Q: What does r2SCAN + SOC give for electrons in marcasite-type FeP2 (space group Pnnm) (remark: The undoped crystal's own electrons and holes change the coefficient by 10 μV/K or more up to 10¹⁸ per cm³ at 600 K and up to 10²⁰ at 900 K, and the second set's often at heavier doping and lower temperature too. Those values hang on the gap, and on giving electrons and holes the same relaxation time. r2SCAN usually makes a gap too narrow. HSE06 gives these bands a gap of 1.54 eV)?
A: The Seebeck coefficient at 300 K and a carrier concentration of 1e+18 cm⁻³ is -594 μV/K, the Seebeck coefficient at 300 K and a carrier concentration of 1e+19 cm⁻³ is -396 μV/K, the Seebeck coefficient at 300 K and a carrier concentration of 1e+20 cm⁻³ is -207 μV/K and the Seebeck coefficient at 300 K and a carrier concentration of 1e+21 cm⁻³ is -68 μV/K.

Q: What does HSE06 + SOC give for positive charge carriers (holes) in BIBO (BiB3O6)?
A: The Seebeck coefficient at 300 K and a carrier concentration of 1e+18 cm⁻³ is 636 μV/K, the Seebeck coefficient at 300 K and a carrier concentration of 1e+19 cm⁻³ is 438 μV/K, the Seebeck coefficient at 300 K and a carrier concentration of 1e+20 cm⁻³ is 244 μV/K and the Seebeck coefficient at 300 K and a carrier concentration of 1e+21 cm⁻³ is 69 μV/K.

Q: What does r2SCAN + SOC give for positive charge carriers (holes) in BaBiVO5 (space group P-1)?
A: The Seebeck coefficient at 300 K and a carrier concentration of 1e+18 cm⁻³ is 631 μV/K, the Seebeck coefficient at 300 K and a carrier concentration of 1e+19 cm⁻³ is 433 μV/K, the Seebeck coefficient at 300 K and a carrier concentration of 1e+20 cm⁻³ is 241 μV/K and the Seebeck coefficient at 300 K and a carrier concentration of 1e+21 cm⁻³ is 88 μV/K.

Q: What does HSE06 + SOC give for positive charge carriers (holes) in SrGa2As2 (space group P2/m)?
A: The Seebeck coefficient at 300 K and a carrier concentration of 1e+18 cm⁻³ is 406 μV/K, the Seebeck coefficient at 300 K and a carrier concentration of 1e+19 cm⁻³ is 218 μV/K and the Seebeck coefficient at 300 K and a carrier concentration of 1e+20 cm⁻³ is 73 μV/K.

Q: What does r2SCAN + SOC give for electrons in InAl2Sb3 (space group Cc)?
A: The Seebeck coefficient at 300 K and a carrier concentration of 1e+18 cm⁻³ is -491 μV/K, the Seebeck coefficient at 300 K and a carrier concentration of 1e+19 cm⁻³ is -299 μV/K, the Seebeck coefficient at 300 K and a carrier concentration of 1e+20 cm⁻³ is -138 μV/K and the Seebeck coefficient at 300 K and a carrier concentration of 1e+21 cm⁻³ is -48 μV/K.

Task: estimate the HSE06 + SOC result for positive charge carriers (holes) in rhombohedral KNbO3 (space group R3m).
Answer: Seebeck coefficient at 300 K and a carrier concentration of 1e+18 cm⁻³ 749 μV/K, Seebeck coefficient at 300 K and a carrier concentration of 1e+19 cm⁻³ 551 μV/K, Seebeck coefficient at 300 K and a carrier concentration of 1e+20 cm⁻³ 354 μV/K and Seebeck coefficient at 300 K and a carrier concentration of 1e+21 cm⁻³ 163 μV/K

Q: What does HSE06 + SOC give for mobile electrons in GeSbTe3 (space group R-3)?
A: The Seebeck coefficient at 300 K and a carrier concentration of 1e+18 cm⁻³ is -208 μV/K, the Seebeck coefficient at 300 K and a carrier concentration of 1e+19 cm⁻³ is -77 μV/K and the Seebeck coefficient at 300 K and a carrier concentration of 1e+20 cm⁻³ is -72 μV/K.

Task: estimate the r2SCAN + SOC result for mobile electrons in ordered Ba1.5Sr0.5Si (space group Pmc21) (remark: The undoped crystal's own electrons and holes change the coefficient by 10 μV/K or more up to 10¹⁸ per cm³ at 600 K and up to 10¹⁹ at 900 K, and the second set's often at heavier doping and lower temperature too. Those values hang on the gap, and on giving electrons and holes the same relaxation time. r2SCAN usually makes a gap too narrow. HSE06 gives these bands a gap of 0.60 eV).
Answer: Seebeck coefficient at 300 K and a carrier concentration of 1e+18 cm⁻³ -423 μV/K, Seebeck coefficient at 300 K and a carrier concentration of 1e+19 cm⁻³ -232 μV/K, Seebeck coefficient at 300 K and a carrier concentration of 1e+20 cm⁻³ -83 μV/K and Seebeck coefficient at 300 K and a carrier concentration of 1e+21 cm⁻³ -33 μV/K

Task: estimate the r2SCAN + SOC result for positive charge carriers (holes) in SrTiN2 (space group P4/nmm) (remark: The undoped crystal's own electrons and holes change the coefficient by 10 μV/K or more up to 10¹⁸ per cm³ at 900 K, and the second set's often at heavier doping and lower temperature too. Those values hang on the gap, and on giving electrons and holes the same relaxation time. r2SCAN usually makes a gap too narrow. HSE06 gives these bands a gap of 1.94 eV).
Answer: Seebeck coefficient at 300 K and a carrier concentration of 1e+18 cm⁻³ 590 μV/K, Seebeck coefficient at 300 K and a carrier concentration of 1e+19 cm⁻³ 395 μV/K, Seebeck coefficient at 300 K and a carrier concentration of 1e+20 cm⁻³ 223 μV/K and Seebeck coefficient at 300 K and a carrier concentration of 1e+21 cm⁻³ 88 μV/K

Task: estimate the r2SCAN + SOC result for positive charge carriers (holes) in LaYCu2O2Se2 (space group P4mm).
Answer: Seebeck coefficient at 300 K and a carrier concentration of 1e+18 cm⁻³ 522 μV/K, Seebeck coefficient at 300 K and a carrier concentration of 1e+19 cm⁻³ 329 μV/K, Seebeck coefficient at 300 K and a carrier concentration of 1e+20 cm⁻³ 170 μV/K and Seebeck coefficient at 300 K and a carrier concentration of 1e+21 cm⁻³ 65 μV/K

Q: What does HSE06 + SOC give for mobile electrons in In2GeS (space group I-42d)?
A: The Seebeck coefficient at 300 K and a carrier concentration of 1e+18 cm⁻³ is -146 μV/K and the Seebeck coefficient at 300 K and a carrier concentration of 1e+19 cm⁻³ is -46 μV/K.

Task: estimate the HSE06 + SOC result for positive charge carriers (holes) in Cs2PbO3 (space group Cmcm).
Answer: Seebeck coefficient at 300 K and a carrier concentration of 1e+18 cm⁻³ 675 μV/K, Seebeck coefficient at 300 K and a carrier concentration of 1e+19 cm⁻³ 476 μV/K and Seebeck coefficient at 300 K and a carrier concentration of 1e+20 cm⁻³ 276 μV/K

Q: What does r2SCAN + SOC give for positive charge carriers (holes) in α-Li3BN2?
A: The Seebeck coefficient at 300 K and a carrier concentration of 1e+18 cm⁻³ is 687 μV/K, the Seebeck coefficient at 300 K and a carrier concentration of 1e+19 cm⁻³ is 489 μV/K, the Seebeck coefficient at 300 K and a carrier concentration of 1e+20 cm⁻³ is 291 μV/K and the Seebeck coefficient at 300 K and a carrier concentration of 1e+21 cm⁻³ is 101 μV/K.

Task: estimate the r2SCAN + SOC result for holes in Cu2ZnSnS4 (space group Pmn21) (remark: The undoped crystal's own electrons and holes change the coefficient by 10 μV/K or more up to 10¹⁹ per cm³ at 600 K and up to 10²⁰ at 900 K, and the second set's often at heavier doping and lower temperature too. Those values, of which some even have their sign reversed, hang on the gap, and on giving electrons and holes the same relaxation time. r2SCAN usually makes a gap too narrow. HSE06 gives these bands a gap of 1.22 eV).
Answer: Seebeck coefficient at 300 K and a carrier concentration of 1e+18 cm⁻³ 507 μV/K, Seebeck coefficient at 300 K and a carrier concentration of 1e+19 cm⁻³ 313 μV/K, Seebeck coefficient at 300 K and a carrier concentration of 1e+20 cm⁻³ 146 μV/K and Seebeck coefficient at 300 K and a carrier concentration of 1e+21 cm⁻³ 70 μV/K

Q: What does r2SCAN + SOC give for mobile electrons in ordered Hf0.25Zr0.75O2 (space group P1)?
A: The Seebeck coefficient at 300 K and a carrier concentration of 1e+18 cm⁻³ is -699 μV/K, the Seebeck coefficient at 300 K and a carrier concentration of 1e+19 cm⁻³ is -502 μV/K, the Seebeck coefficient at 300 K and a carrier concentration of 1e+20 cm⁻³ is -309 μV/K and the Seebeck coefficient at 300 K and a carrier concentration of 1e+21 cm⁻³ is -141 μV/K.

Q: What does HSE06 + SOC give for mobile electrons in SrSc2O4 (space group Fd-3m)?
A: The Seebeck coefficient at 300 K and a carrier concentration of 1e+18 cm⁻³ is -532 μV/K, the Seebeck coefficient at 300 K and a carrier concentration of 1e+19 cm⁻³ is -335 μV/K, the Seebeck coefficient at 300 K and a carrier concentration of 1e+20 cm⁻³ is -153 μV/K and the Seebeck coefficient at 300 K and a carrier concentration of 1e+21 cm⁻³ is -43 μV/K.

Task: estimate the HSE06 + SOC result for mobile electrons in LiBiF6 (space group R-3).
Answer: Seebeck coefficient at 300 K and a carrier concentration of 1e+18 cm⁻³ -523 μV/K, Seebeck coefficient at 300 K and a carrier concentration of 1e+19 cm⁻³ -327 μV/K, Seebeck coefficient at 300 K and a carrier concentration of 1e+20 cm⁻³ -147 μV/K and Seebeck coefficient at 300 K and a carrier concentration of 1e+21 cm⁻³ -41 μV/K

Task: estimate the HSE06 + SOC result for positive charge carriers (holes) in BaCO3 (space group R3m).
Answer: Seebeck coefficient at 300 K and a carrier concentration of 1e+18 cm⁻³ 642 μV/K, Seebeck coefficient at 300 K and a carrier concentration of 1e+19 cm⁻³ 445 μV/K, Seebeck coefficient at 300 K and a carrier concentration of 1e+20 cm⁻³ 252 μV/K and Seebeck coefficient at 300 K and a carrier concentration of 1e+21 cm⁻³ 95 μV/K

Q: What does r2SCAN + SOC give for mobile electrons in CaMgSi2O6 (space group C2/c)?
A: The Seebeck coefficient at 300 K and a carrier concentration of 1e+18 cm⁻³ is -400 μV/K, the Seebeck coefficient at 300 K and a carrier concentration of 1e+19 cm⁻³ is -210 μV/K and the Seebeck coefficient at 300 K and a carrier concentration of 1e+20 cm⁻³ is -67 μV/K.

Task: estimate the r2SCAN + SOC result for electrons in YBiS3 (space group P21/m).
Answer: Seebeck coefficient at 300 K and a carrier concentration of 1e+18 cm⁻³ -588 μV/K, Seebeck coefficient at 300 K and a carrier concentration of 1e+19 cm⁻³ -390 μV/K, Seebeck coefficient at 300 K and a carrier concentration of 1e+20 cm⁻³ -200 μV/K and Seebeck coefficient at 300 K and a carrier concentration of 1e+21 cm⁻³ -53 μV/K

Task: estimate the HSE06 + SOC result for mobile electrons in Ag2CdSiTeSe3 (space group Cm).
Answer: Seebeck coefficient at 300 K and a carrier concentration of 1e+18 cm⁻³ -243 μV/K, Seebeck coefficient at 300 K and a carrier concentration of 1e+19 cm⁻³ -87 μV/K and Seebeck coefficient at 300 K and a carrier concentration of 1e+20 cm⁻³ -24 μV/K

Q: What does HSE06 + SOC give for mobile electrons in Ca3Sn2O7 (space group Cmc21)?
A: The Seebeck coefficient at 300 K and a carrier concentration of 1e+18 cm⁻³ is -385 μV/K, the Seebeck coefficient at 300 K and a carrier concentration of 1e+19 cm⁻³ is -196 μV/K and the Seebeck coefficient at 300 K and a carrier concentration of 1e+20 cm⁻³ is -60 μV/K.

Task: estimate the HSE06 + SOC result for electrons in MgCdSe2 (space group P-4m2).
Answer: Seebeck coefficient at 300 K and a carrier concentration of 1e+18 cm⁻³ -268 μV/K, Seebeck coefficient at 300 K and a carrier concentration of 1e+19 cm⁻³ -103 μV/K and Seebeck coefficient at 300 K and a carrier concentration of 1e+20 cm⁻³ -27 μV/K

Task: estimate the r2SCAN + SOC result for holes in K2Pb(OH)6 (space group R-3).
Answer: Seebeck coefficient at 300 K and a carrier concentration of 1e+18 cm⁻³ 783 μV/K, Seebeck coefficient at 300 K and a carrier concentration of 1e+19 cm⁻³ 584 μV/K, Seebeck coefficient at 300 K and a carrier concentration of 1e+20 cm⁻³ 386 μV/K and Seebeck coefficient at 300 K and a carrier concentration of 1e+21 cm⁻³ 193 μV/K